DFT results

Compound, Space group, Theory, Alloy formation enthalpy from the Cmc21 parent compounds CdHg2S3 and CdHg2Se3 [meV/atom]
Cd2 Hg4 S3 Se3, P1, AM05, -0.267